Calculated properties

We ran r2SCAN meta-GGA on C10N2O3Zr15 [Cm] (near configuration) and found that its near-Fermi-level density of states (DOS, window half-width ≈ 0.4 eV) is 0.280 states/eV per atom. We ran PET-OMat-S (machine-learned potential) on Ag on the Mg site in Al4MgSr [P-3m1] (1 out of 9) and found that its energy of substitution is 0.32 eV. When CaMg5P4 [P-3m1] is calculated with DFT (PBEsol), the ΘD (elastic) is 472.6 K. We ran EV93 on a (11-20) slab of ordered In0.5Ga0.5P0.25Sb0.75 [P3m1] (slab thickness = 6.5 Å) and found that its VBM depth below vacuum is 4.67 eV. We ran DFT-LDA on the (10-10) surface of RhCoPt2 [R-3m] (7.8 Å film) and found that its near-Fermi-level density of states (DOS, window half-width ≈ 0.2 eV) is 1.567 states/eV per atom, its spin polarization ratio near the Fermi energy is -13.62 % and its maximum site-projected spin moment is 1.951 μB. When Al on the Fe site (site 2 of 2) in Fe6GaMn [P-6m2] (1 out of 18) is calculated with HSE06 hybrid DFT (remark: doubtful: it includes the strain energy of another functional's geometry), the energy of substitution is -0.97 eV. When the neutral Ca vacancy (next to 3 Au, 1 Ca and 12 Pd) in AuCa3Pd8 [Cm] (36-atom supercell) is calculated with HSE06 hybrid DFT, the near-Fermi-level density of states (DOS, window half-width ≈ 0.4 eV) is 0.441 states/eV per atom. When a freestanding sheet of B2C8HgN8 [P-3m1] (layer count 2) is calculated with r²SCAN+D3(BJ), the electron affinity is 5.04 eV. When AgFeZr4 [P4/mcc] is calculated with DFT (PBEsol), the near-Fermi-level density of states (DOS, window half-width ≈ 0.4 eV) is 1.222 states/eV per atom, the GH is 23.34 GPa, the modulus of elasticity (Hill average) is 65.41 GPa, the elastic stiffness constant C11 is 148.5 GPa, the elastic stiffness constant C12 is 120.8 GPa and the elastic stiffness constant C13 is 81.56 GPa. We ran DFT (PBEsol) on As2BaMn2O [P4/mmm] and found that its unit cell dimension a is 4.039 Å and its lattice parameter c is 6.504 Å. We ran r2SCAN meta-GGA on Y2Sc2Cu4O4Te3Se [I4mm] and found that its electron effective mass m* is 1.18 m0. When CaPdAl2Si [Fmm2] is calculated with r2SCAN meta-GGA, the ΘD (elastic) is 453.7 K. When the neutral Sc vacancy (14-fold site) in Ag2PdSc3 [P4/mmm] (24 atoms per supercell, pure elements as reference) is calculated with DFT (PBEsol), the E_f is 2.06 eV. We ran r2SCAN meta-GGA on a (11-20) slab of ordered CsYS1.5Te0.5 [P3m1] (slab thickness = 4.1 Å) and found that its VBM depth below vacuum is 4.87 eV. When a (010) slab of MoNiRu [P21/m] (slab thickness = 10.6 Å) is calculated with DFT (PBEsol), the near-Fermi-level density of states (DOS, window half-width ≈ 0.2 eV) is 1.080 states/eV per atom. We ran MS-PBEl on the (110) surface of MgPtAgGa [F-43m] (4.5 Å film) (remark: doubtful: it includes the strain energy of another functional's geometry) and found that its surface energy per unit area is 0.86 J/m2. When Co12CuPd2Rh [Imm2] is calculated with PET-OMat-S (machine-learned potential), the atomic volume is 11.8 Å³/atom. When the neutral vanadium vacancy in a sheet of O5PV (28 atoms per supercell, pure elements as reference) is calculated with HSE06 hybrid DFT, the E_f is 13.52 eV. When LiO2RbZn [I-4m2] is calculated with SevenNet-l3i5 (machine-learned potential), the atomic volume is 14.8 Å³/atom. We ran r2SCAN meta-GGA on the neutral vanadium vacancy in FeO4V [Imma] (24-atom supercell) and found that its total spin moment per cell is 1 μB and its maximum site-projected spin moment is 3.230 μB. When Gd2O7Si2 [P21/c] is calculated with HSE06 hybrid DFT, the net magnetization is 1.27 Bohr magnetons per atom. When a (001) slab of La2Pd2Pt [Immm] (slab thickness = 12.1 Å) is calculated with r²SCAN+rVV10, the theoretical energy band gap is 0.00 eV. When a freestanding sheet of orthorhombic As2Si (layer count 3) is calculated with HSE06+D3, the nearest-neighbor distance averaged over all atoms is 2.374 Å, the separation of the outermost nuclei along the surface normal is 21.07 Å and the average layer-to-layer distance is 7.539 Å. When a (100) slab of At2Cl2Cs2Pb [I4/mmm] (slab thickness = 8.5 Å) is calculated with r2SCAN meta-GGA, the electron affinity is 2.61 eV.